Calculated properties

| compound | space group | case | functional | result |
|---|---|---|---|---|
| HgZn₂SbI₃ | Pmm2 | carriers: both | HSE06 hybrid DFT | assured valence-band Fermi surface complexity factor N_v*K* from HSE06 6.8; minimum same-k energy spacing between the topmost valence band and the next near the valence band maximum in HSE06 0.74 eV; averaged effective mass of the heavier carrier type with the HSE06 hybrid functional 0.40 m_e |
| MgZn₂P₂ | P3̄m1 | - | HSE06 hybrid DFT | assured valence-band Fermi surface complexity factor N_v*K* from HSE06 1.7; assured DOS mass m_d* for holes from HSE06 1.15 m_e; N_v*K* (electrons, HSE06) 6.6; HSE06 electron effective mass along the lightest direction 0.22 m_e; maximum eigenvalue of the electron effective mass tensor at the HSE06 level 0.23 m_e; smallest HSE06 direct gap between the first and second conduction bands near the band edge 1.01 eV |